cubic Cl6CsKSn [#216] (-0.8% axial strain in the [001] direction) was studied in rev-vdW-DF2, where its energy relative to the unstrained cell equals 0.087 meV/atom and its uniaxial stress, positive in tension equals -0.119 GPa. Within GGA-PBE, rhombohedral ordered Ga0.5Al0.5P [#160] (under biaxial strain of -4.5% in the (0001) plane) is found to have an energy relative to the unstrained cell of 49.51 meV/atom and a mean in-plane stress, positive in tension of -8.934 GPa. Within MACE-MPA-0+D3(BJ) (machine-learned potential), monoclinic N2O3Rb2SSe2 [#6] (under biaxial strain of +0.8% in the (001) plane) is found to have an energy relative to the unstrained cell of 0.242 meV/atom and a mean in-plane stress, positive in tension of 0.197 GPa. Hg3S2Se [C2] (+2% biaxial strain in the (001) plane, other dimensions held) was studied in PET-OMAD-S+D3(BJ) (machine-learned potential), where its energy relative to the unstrained cell equals 4.182 meV/atom and its mean in-plane stress, positive in tension equals 1.399 GPa. Within MACE-MPA-0 (machine-learned potential), hexagonal Co6Ge3HfSi3 [#187] (-0.75% axial strain in the [11-20] direction) is found to have an energy relative to the unstrained cell of 0.599 meV/atom and a uniaxial stress, positive in tension of -2.038 GPa. Within MACE-MPA-0 (machine-learned potential), tetragonal Co3Fe2Pt3 [#99] (under biaxial strain of +2.4% in the (001) plane) is found to have an energy relative to the unstrained cell of 9.610 meV/atom and a mean in-plane stress, positive in tension of 4.112 GPa. kesterite CZTS (under biaxial strain of -1.6% in the (001) plane) was studied in PET-OMat-S (machine-learned potential), where its energy relative to the unstrained cell equals 2.563 meV/atom and its mean in-plane stress, positive in tension equals -1.272 GPa. Within rSCAN, trigonal HgNPSi [#156] (-0.75% axial strain in the [11-20] direction) is found to have an energy relative to the unstrained cell of 0.413 meV/atom and a uniaxial stress, positive in tension of -0.989 GPa. rhombohedral ferric sulfide [#167] (-3% axial strain in the [0001] direction) was studied in GGA-PBEsol, where its energy relative to the unstrained cell equals 6.147 meV/atom and its uniaxial stress, positive in tension equals -5.042 GPa. trigonal C2SiZr [#156] (under biaxial strain of -2% in the (0001) plane) was studied in MACE-MPA-0 (machine-learned potential), where its energy relative to the unstrained cell equals 9.492 meV/atom and its mean in-plane stress, positive in tension equals -5.903 GPa. Within GGA-PBE, orthorhombic AsInPSb [#25] ((010) in-plane biaxial strain of +1.5%, no out-of-plane cell relaxation) is found to have an energy relative to the unstrained cell of 2.536 meV/atom and a mean in-plane stress, positive in tension of 0.925 GPa. trigonal Al2NP [#156] (under biaxial strain of -2% in the (11-20) plane) was studied in GGA-PBE, where its energy relative to the unstrained cell equals 9.113 meV/atom and its mean in-plane stress, positive in tension equals -4.817 GPa. Within rigid-ion Morse (force field), tetragonal Ba2O9Sn3Sr [#123] (under biaxial strain of -1.5% in the (001) plane) is found to have an energy relative to the unstrained cell of 6.256 meV/atom and a mean in-plane stress, positive in tension of -4.959 GPa. zinc-blende ZnS [F-43m] (-2.4% uniaxial strain along [110]) was studied in SevenNet-l3i5 (machine-learned potential), where its energy relative to the unstrained cell equals 3.072 meV/atom and its uniaxial stress, positive in tension equals -2.027 GPa. monoclinic InN6Sc5 [#10] (-1% axial strain in the [010] direction) was studied in MACE-MPA-0 (machine-learned potential), where its energy relative to the unstrained cell equals 1.361 meV/atom and its uniaxial stress, positive in tension equals -3.760 GPa. Within MACE-MPA-0 (machine-learned potential), SnGeBi4Te8 [C2/m] (-2.25% biaxial strain in the (001) plane) is found to have an energy relative to the unstrained cell of 4.759 meV/atom and a mean in-plane stress, positive in tension of -1.046 GPa.